## TiVB2 (titanium vanadium boride) [C2/m, #12], 4 + 4 superlattice
DFT (r2SCAN) results
density: 5.118 g/cm³
mean distance to the nearest neighbour: 2.036 Å
lattice constant a: 8.251 Å
lattice constant b: 3.158 Å
lattice constant c: 12.00 Å
β of the conventional cell: 90.01 °